| Formula | Symmetry | Functional | Mean electron mass [m_e] |
|---|---|---|---|
| FrGdZnSe3 | Cmcm | r2SCAN+rVV10 | 1.60 |
| C8H5F3O2 | P2_1/c | r2SCAN+rVV10 | 10.00 |
| NaFeVS3 | P2_1/m | r2SCAN | 5.00 |
| CsTlPbF6 | P312 | r2SCAN | 7.30 |
| Rb2AgCrCl6 | P-3m1 | r2SCAN+U+rVV10 | 3.60 |
| CdBrF | P2_1/m | r2SCAN+rVV10 | 0.36 |
| KYHP3O10 | P-1 | r2SCAN | 0.55 |
| Na5TiCl8 | Cmmm | r2SCAN+U+rVV10 | 12.00 |
| MgHfN2 | R-3m | r2SCAN | 0.37 |
| KMgP3O9 | R3 | r2SCAN | 0.57 |
| Sr2AuSb | Fm-3m | r2SCAN+rVV10 | 0.18 |
| Rb2W2O3(O2)4·3H2O | P-1 | r2SCAN | 49.00 |